Calculated properties

- amorphous InGaZnO4 (cooled at 270 K/ps), O atom (bonded to 2 In and 2 Ga; 2.66 Å from the defect) at an O vacancy holding one H (charge +1; as H on metal; the missing O was bonded to 2 In and 2 Ga; nearest metals Ga at 1.8 Å, In at 2.1 Å, Ga at 2.3 Å, In at 2.5 Å and In at 3.6 Å): r2SCAN meta-GGA (remark: such values missed their lab check; a learned potential made the glass) C_Q(¹⁷O) 4.19 MHz, asymmetry ηQ of the quadrupole coupling tensor 0.55